Compound  Space group  Functional  Result
Cd2CoNpO6  P21/c  r2SCAN+U  electron effective mass 7.90 m_e
orthorhombic Ag3 La1  Pmmn  DFT-r2SCAN  absorption cross section per unit volume of a small sphere in water from 400 to 700 nm 31 μm²/μm³; absorption cross section per unit volume of a small sphere in water from 700 to 1350 nm 4.6 μm²/μm³